First-principles data

With SevenNet-0 (machine-learned potential), we obtain for cubic BN (space group F-43m) (remark: doubtful: it includes the strain energy of another functional's geometry) an energy relative to the P-6m2 phase of 81.64 meV/atom.
With r²SCAN+rVV10, we obtain for wurtzite AlN (space group P6_3mc) an energy relative to the P-6m2 phase of -509.7 meV/atom.
Calculations on orthorhombic intermetallic TiTa (space group Cmmm) with WC (remark: doubtful: it includes the strain energy of another functional's geometry) yield an energy relative to the P-6m2 phase of -98.34 meV/atom.
With SevenNet-l3i5 (machine-learned potential), we obtain for γ-TiCu (space group P4/nmm) an energy relative to the P-6m2 phase of -317.9 meV/atom.